Computed values

Calculations on TiV2O6 [Cm] with DFT-HSE06 yield a max. atomic moment of 0.76 μ_B, a net magnetization of 0.00 T and a FM stabilisation energy against the most favourable competing order of -5 meV per magnetic atom. With r2SCANh, we obtain for V2SiO5 [P-1] (remark: the magnetic order is undecided) a max. atomic moment of 1.53 μ_B, a net magnetization of 0.00 T and a FM stabilisation energy against the most favourable competing order of -40 meV per magnetic atom. Calculations on MnAlSiO5 [Pnnm] with DFT-r2SCAN yield a max. atomic moment of 3.18 μ_B, a net magnetization of 0.00 T and a FM stabilisation energy against the most favourable competing order of -75 meV per magnetic atom. With DFT-r2SCAN, we obtain for Y4CN [R-3m] a max. atomic moment of 0.11 μ_B, a net magnetization of 0.07 T and a Fermi-level spin polarization magnitude of 24 %. With r2SCAN+U, we obtain for AgFe(SeO3)2 [Pna2_1] a max. atomic moment of 4.01 μ_B, a net magnetization of 0.00 T and a FM stabilisation energy against the most favourable competing order of -20 meV per magnetic atom. With DFT-r2SCAN, we obtain for Mg3IrO6 [R-3] a max. atomic moment of 1.18 μ_B, a net magnetization of 0.00 T and a FM stabilisation energy against the most favourable competing order of -60 meV per magnetic atom. Calculations on Be35PdSe36 [Cm] with DFT-r2SCAN yield a max. atomic moment of 0.79 μ_B, a net magnetization of 0.00 T and a FM stabilisation energy against the most favourable competing order of -22 meV per magnetic atom. Calculations on BaCoTeO6 [P312] with r2SCAN+U yield a max. atomic moment of 0.96 μ_B, a net magnetization of 0.00 T and a FM stabilisation energy against the most favourable competing order of -1 meV per magnetic atom. Calculations on MnCo2Ga8 [P4/mmm] with DFT-r2SCAN yield a max. atomic moment of 3.42 μ_B, a net magnetization of 0.05 T, a Fermi-level spin polarization magnitude of 9 % and a FM stabilisation energy against the most favourable competing order of -57 meV per magnetic atom. With r2SCANh, we obtain for Zn7Pt(O2)8 [R-3] (remark: the magnetic order is undecided) a max. atomic moment of 1.22 μ_B, a net magnetization of 0.00 T and a FM stabilisation energy against the most favourable competing order of -1 meV per magnetic atom. Calculations on GdIBr2 [C2/m] with rev-vdW-DF2 yield a max. atomic moment of 6.89 μ_B, a net magnetization of 0.00 T and a FM stabilisation energy against the most favourable competing order of -4 meV per magnetic atom. With DFT-r2SCAN, we obtain for ZrHg [P4/mmm] (remark: the magnetic order is undecided) a max. atomic moment of 0.50 μ_B, a net magnetization of 0.00 T, a Fermi-level spin polarization magnitude of 0.00 % and a FM stabilisation energy against the most favourable competing order of -2.2 meV per magnetic atom.